Calculated properties

compound  space group  case  measured  theory  remark  result
(110)-oriented monoclinic Pd<sub>3</sub>Ni<sub>7</sub> surface  C2/m  10.4 Å film  -  r2SCAN  -  mean density of states in a window of roughly ±0.2 eV centred on E<sub>F</sub> 0.937 states/eV per atom; spin polarization around the Fermi energy -69.86 %; largest atomic spin magnetic moment 0.982 Bohr magnetons
cubic TmPtSb  F-43m  zirconium-on-thulium substitution, 1 in 8  -  MACE-MPA-0 (machine-learned potential)  -  ΔE<sub>sub</sub> 0.66 eV
tetragonal CaFeIrP<sub>2</sub>  I-4m2  sulfur-on-phosphorus substitution, 1 in 10  -  r2SCAN  doubtful: the cells may differ in a second way, such as a distortion that only some of them made, so their differences needn't come from the stated change  cell parameter a 3.853 Å; unit-cell edge length c 10.95 Å; mean dopant-site bond length (CN = 5) 2.437 Å; ΔV<sub>atom</sub>/V<sub>atom</sub> 7.810 %
tetragonal Ca<sub>2</sub>Pt<sub>3</sub>CuAl<sub>4</sub>  P-4m2  neutral aluminum-on-platinum antisite (4-fold site), 30-atom cell  -  vdW-DF3-opt1  -  mean density of states in a window of roughly ±0.4 eV centred on E<sub>F</sub> 0.478 states/eV per atom
monoclinic LiLa<sub>2</sub>MoO<sub>6</sub>  P2<sub>1</sub>/c  sulfur-on-oxygen substitution (site 2 of 3), 1 in 24  -  HISS  -  calculated maximum gap around the Fermi energy 2.760 eV; calculated ε(lowest unoccupied) − ε(highest occupied) 2.760 eV; net magnetic moment of the simulation cell (spin only) 4 Bohr magnetons; largest atomic spin magnetic moment 0.588 Bohr magnetons
Au2Cu3  R-3m  (0001) surface, 10.7 Å film  Cu0.6Au0.4 (alloy): mean surface energy = 0.93 J/m² (1123 K)  EAM (force field)  -  specific surface energy 1.35 J/m²
(110)-oriented cubic MnAu<sub>2</sub>Zn surface  Fm-3m  4.4 Å film  -  r2SCAN  -  avg. NN distance r<sub>NN</sub> 2.733 Å; z<sub>max</sub> − z<sub>min</sub> of the slab's atomic positions 2.385 Å; minimum atomic pair distance r<sub>min</sub> 2.730 Å
monoclinic TiVCl<sub>6</sub>  C2/m  nickel-on-vanadium substitution, 1 in 4  -  rVV10  -  calculated ε(lowest unoccupied) − ε(highest occupied) 0.157 eV
CrB-type YSi  Cmcm  (001) surface, 22.8 Å film  -  HSE06  -  mean density of states in a window of roughly ±0.2 eV centred on E<sub>F</sub> 0.418 states/eV per atom
V4AuAsN2  P-6m2  (11-20) surface, 6.0 Å film  -  PBEsol  -  work function 4.28 eV
YHOSe  P21/m  (010) surface, 11.8 Å film  -  LDA  -  ionization energy 5.08 eV
cubic Zr<sub>4</sub>Co<sub>7</sub>Ge<sub>6</sub>  Im-3m  nickel-on-germanium substitution, 1 in 12  -  r2SCAN  -  mean density of states in a window of roughly ±0.4 eV centred on E<sub>F</sub> 0.490 states/eV per atom
Li₂ThBr₆  P-31m, trigonal  nanosheet, thickness of 2 layers  -  HSE06+D3(BJ)  -  calculated energy gap 5.47 eV
monoclinic BaAs<sub>2</sub>P  C2/m  -  -  r2SCAN  -  calculated energy gap 0.67 eV
trigonal Pt<sub>2</sub>In<sub>3</sub>  P-3m1  cadmium-on-indium substitution (11-fold site), 1 in 18  -  PBEsol  -  ΔE<sub>sub</sub> 0.17 eV
(110)-oriented tetragonal GaTaO<sub>4</sub> surface  I4<sub>1</sub>md  11.6 Å film  -  HSE06  -  EA 4.74 eV
monoclinic Y<sub>8</sub>Zn<sub>2</sub>In  C2/m  -  -  PBEsol  -  lowest optical phonon frequency at Γ (imaginary shown as negative) 56.81 cm^-1
triclinic MgPb<sub>3</sub>Sn<sub>2</sub>Te<sub>6</sub>  P-1  bismuth-on-tellurium substitution (next to 3 Pb and 3 Sn), 1 in 18  -  GAM  doubtful: it includes the strain energy of another functional's geometry  ΔE<sub>sub</sub> 1.38 eV
(11-20)-oriented hexagonal HfPo surface  P6<sub>3</sub>/mmc  3.7 Å film  -  HSE06  -  mean density of states in a window of roughly ±0.4 eV centred on E<sub>F</sub> 0.997 states/eV per atom
orthorhombic HfZr<sub>2</sub>Ti<sub>2</sub>N<sub>5</sub>  Immm  -  -  PET-OMat-S (machine-learned potential)  -  ΔE<sub>f</sub> -1.76 eV per atom
PtSi4P4  P1  As substituting for P (site 3 of 4), 25% As  -  r2SCAN  -  cell parameter a 5.127 Å; unit-cell parameter b 6.040 Å; unit-cell edge length c 6.195 Å; mean dopant-site bond length (CN = 4) 2.433 Å; ΔV<sub>atom</sub>/V<sub>atom</sub> 3.161 %
monoclinic Mg<sub>3</sub>Al<sub>2</sub>SiO<sub>8</sub>  Cm  -  -  SCAN+rVV10  -  conduction-band effective mass 0.37 mₑ
(001)-oriented cubic KSbF<sub>6</sub> surface  Fm-3m  9.0 Å film  -  PBEsol+D3(BJ)  -  specific surface energy 0.15 J/m²
(100)-oriented tetragonal SrMg<sub>2</sub>PtSi surface  I4mm  4.4 Å film  -  SCAN+rVV10  -  work function 2.52 eV
A-type Y<sub>2</sub>O<sub>3</sub>  -  erbium-on-yttrium substitution, 1 in 12  -  PBEsol  doubtful  ΔE<sub>sub</sub> 0.66 eV
triclinic Ta<sub>3</sub>WS<sub>6</sub>Te<sub>2</sub>  P1  neutral vacant sulfur site (site 5 of 6), 24-atom cell  -  rVV10  -  mean density of states in a window of roughly ±0.4 eV centred on E<sub>F</sub> 0.542 states/eV per atom
1T-TiSe2  P-3m1  Ge substituting for Se, 1 in 18  -  r2SCAN+rVV10  -  cell parameter a 3.543 Å; unit-cell edge length c 5.975 Å; mean dopant-site bond length (CN = 3) 2.688 Å; ΔV<sub>atom</sub>/V<sub>atom</sub> -2.139 %
trigonal Nb<sub>3</sub>Si<sub>5</sub>C<sub>8</sub>  P3m1  -  -  PET-MAD-S 1.6 (machine-learned potential)  -  B<sub>0</sub> 201 GPa
monoclinic In<sub>3</sub>Al<sub>5</sub>PAs<sub>7</sub>  Cm  neutral native phosphorus interstitial, 48-atom cell  -  HSE06  -  calculated maximum gap around the Fermi energy 0.625 eV; calculated ε(lowest unoccupied) − ε(highest occupied) 0.000 eV
Mg2IrCu3  R-3m  neutral Ir-on-Mg antisite, 24-atom cell  -  r2SCAN  -  average nearest-neighbor outward relaxation at the defect site -0.022 Å; displacement d<sub>max</sub> of the most displaced host atom 0.166 Å
trigonal YAgAl  P31m  nickel-on-silver substitution (next to 6 Al and 3 Y), 1 in 9  -  PBEsol  -  mean density of states in a window of roughly ±0.4 eV centred on E<sub>F</sub> 0.620 states/eV per atom
CaY2Se4  Imma  (110) surface, 11.6 Å film  -  HSE06  -  calculated lowest direct bandgap 2.488 eV